HSE06 run on Cr(SH)S in Pnma finished: calculated minimum vertical gap between the valence and conduction bands = 1.83 eV
HSE06 run on Rb₂BaAcF₈ (rubidium barium actinium fluoride) in I-4m2 finished: calculated minimum vertical gap between the valence and conduction bands = 0.20 eV
HSE06 run on Rb2LiBaCl5 in Cmc21 finished: calculated minimum vertical gap between the valence and conduction bands = 6.41 eV, calculated Eg (with SOC) = 6.39 eV
HSE06 run on NiGe(BO3)2 in R-3 finished: calculated minimum vertical gap between the valence and conduction bands = 5.84 eV
HSE06 run on Sr6Nb2O11 in P1 finished: calculated minimum vertical gap between the valence and conduction bands = 5.11 eV, calculated Eg (with SOC) = 5.05 eV
HSE06 run on Mg₂SeS in I-42d finished: calculated minimum vertical gap between the valence and conduction bands = 3.96 eV, calculated Eg (with SOC) = 3.89 eV
HSE06 run on FrDyCdSe3 in Cmcm (remark: 4f levels left out) finished: calculated minimum vertical gap between the valence and conduction bands = 2.96 eV, calculated Eg (with SOC) = 2.83 eV, calculated Eg^dir (with SOC) = 2.83 eV
HSE06 run on C₁₃H₁₀BrN₃O₃ in P-1 finished: calculated minimum vertical gap between the valence and conduction bands = 3.72 eV, calculated Eg (with SOC) = 3.62 eV
HSE06 run on C₁₁H₉CuIN₃O in P-1 finished: calculated minimum vertical gap between the valence and conduction bands = 2.67 eV, calculated Eg (with SOC) = 2.63 eV, calculated Eg^dir (with SOC) = 2.63 eV
HSE06 run on RbTiCl₅ (rubidium titanium chloride) in Imm2 finished: calculated minimum vertical gap between the valence and conduction bands = 3.75 eV, calculated Eg (with SOC) = 3.71 eV
HSE06 run on SrMoF6 in R-3 finished: calculated minimum vertical gap between the valence and conduction bands = 2.37 eV
HSE06 run on SnGeSe₂ in Pmn2₁ finished: calculated minimum vertical gap between the valence and conduction bands = 1.40 eV, calculated Eg (with SOC) = 0.91 eV, calculated Eg^dir (with SOC) = 1.38 eV
HSE06 run on Cs4TiS4 in P42/nmc finished: calculated minimum vertical gap between the valence and conduction bands = 3.71 eV, calculated Eg (with SOC) = 3.62 eV
HSE06 run on Sc₂TiS₄ (scandium titanium sulfide) in C2/m finished: calculated minimum vertical gap between the valence and conduction bands = 1.45 eV
HSE06 run on RbBeMnS₃ (rubidium beryllium manganese sulfide) in Cmcm finished: calculated minimum vertical gap between the valence and conduction bands = 1.20 eV
r2SCAN+rVV10 run on LiAg₂IrF₈ (lithium silver iridium fluoride) in P2/m finished: calculated minimum vertical gap between the valence and conduction bands = 0.25 eV
GW (G0W0 from r2SCAN) run on stannite-type Cu₂FeGeSe₄ finished: calculated minimum vertical gap between the valence and conduction bands = 0.78 eV, quasiparticle weight at the valence band maximum = 0.60, quasiparticle renormalization factor Z at the CBM = 0.70
GW (G0W0 from r2SCAN) run on ZnSO₄ in F-43m finished: calculated minimum vertical gap between the valence and conduction bands = 8.74 eV, quasiparticle weight at the valence band maximum = 0.81, quasiparticle renormalization factor Z at the CBM = 0.88, calculated Eg (with SOC) = 8.74 eV, calculated Eg^dir (with SOC) = 8.74 eV
HSE06 run on K2Ni3F8 in C2/m finished: calculated minimum vertical gap between the valence and conduction bands = 6.04 eV
HSE06 run on YScUO₆ (yttrium scandium uranium oxide) in P-31c finished: calculated minimum vertical gap between the valence and conduction bands = 3.92 eV, calculated Eg (with SOC) = 3.69 eV, calculated Eg^dir (with SOC) = 3.71 eV
HSE06 run on Ba₂Ca(HPO₄)₂(H₂PO₄)₂ in P2₁/c finished: calculated minimum vertical gap between the valence and conduction bands = 7.42 eV, calculated Eg (with SOC) = 7.42 eV
HSE06 run on NaSr₂BiS₄ (sodium strontium bismuth sulfide) in Imma finished: calculated minimum vertical gap between the valence and conduction bands = 2.70 eV, calculated Eg (with SOC) = 2.06 eV, calculated Eg^dir (with SOC) = 2.13 eV
HSE06 run on Na₂BaNb₂O₇ (sodium barium niobium oxide) in Imm2 finished: calculated minimum vertical gap between the valence and conduction bands = 4.48 eV, calculated Eg (with SOC) = 3.86 eV
HSE06 run on Li3RhH4 in Cmcm finished: calculated minimum vertical gap between the valence and conduction bands = 1.15 eV, calculated Eg (with SOC) = 1.00 eV